According to r2SCAN+rVV10, the (221) surface plane of cubic In32NP31 [P-43m] (remark: may be polar) has a surface energy of 1.12 J/m².

According to r2SCAN meta-GGA, the (041) surface plane of orthorhombic B4CoLu [Pbam] (spin-restricted) has a surface energy of 2.27 J/m².

At the r2SCAN meta-GGA level, the (11-23) surface plane of rhombohedral GaO6Sc3 [R-3] shows a surface energy of 1.45 J/m².

According to r2SCAN meta-GGA, the (111) surface plane of cubic NNb3Zn3 [Fd-3m] has a surface energy of 2.13 J/m².